Simulation summary

[DFT (PBE)] Ba2O6RuTi (No. 123): theoretical density = 6.581 g/cm³, average nearest-neighbor distance = 2.172 angstrom, cell parameter a = 4.019 angstrom, c-axis length = 8.118 angstrom, average nearest-neighbor distance around Ba (CN = 12) = 2.851 angstrom
[DFT (LDA)] AlN (No. 187), nanosheet, thickness 1 layer: conduction band minimum below the vacuum level = 2.6 eV [measured: AlN (phase not stated): electron affinity = 1.9 eV (clean surface, approximate)]